{"compound": "interface between amorphous Ba0.9Hf0.1O1.1 and InAlAs2", "method": "r2SCAN with hybrid band edges", "remark": "a learned potential made the glass; this method failed its lab check", "conduction band offset (Ba0.9Hf0.1O1.1 relative to InAlAs2) [eV]": 1.152}